Simulation summary

Within r2SCAN meta-GGA, cubic AsGa [F-43m, cubic] (under uniaxial tension along [211], all other stress components relaxed) is found to have a [01-1] lateral strain at a longitudinal tensile strain of 1% of -0.3 %, a [01-1] lateral strain at a longitudinal tensile strain of 2.5% of -0.7 %, a [01-1] lateral strain at a longitudinal tensile strain of 5% of -1.2 %, a [01-1] lateral strain at a longitudinal tensile strain of 7.5% of -1.6 %, a [01-1] lateral strain at a longitudinal tensile strain of 10% of -1.9 % and a [01-1] lateral strain at a longitudinal tensile strain of 12.5% of -2.2 %.